We ran r2SCAN meta-GGA on CsIn3 (space group I-4m2) and found that its mean Cs on-site force constant is 19 N/m and its mean In on-site force constant is 72 N/m. We ran HSE06 hybrid DFT on triclinic Li1 Na3 O5 W1 (space group P-1) and found that its high-frequency relative permittivity is 3.09, its refractive index is 1.76, its Δn is 0.077, its reflectance R (hν < Eg) is 0.075 and its optical polarizability is 11.1 Å³ per formula unit. We ran r2SCAN meta-GGA on face-centered cubic iridium (600 K) and found that its ω at 50% κph accumulation is 118 cm^-1 and its ω at 90% κph accumulation is 151 cm^-1. When electrons in Bi2MgTe4 (space group R-3m) is calculated with HSE06 + SOC, the maximum power factor divided by relaxation time at room temperature with a Seebeck coefficient magnitude of at least 100 μV/K is 1.6 ×10¹⁰ W/(m K² s), the maximum power factor divided by relaxation time at 600 K with a Seebeck coefficient magnitude of at least 100 μV/K is 4.3 ×10¹⁰ W/(m K² s) and the maximum power factor divided by relaxation time at 900 K with a Seebeck coefficient magnitude of at least 100 μV/K is 17 ×10¹⁰ W/(m K² s).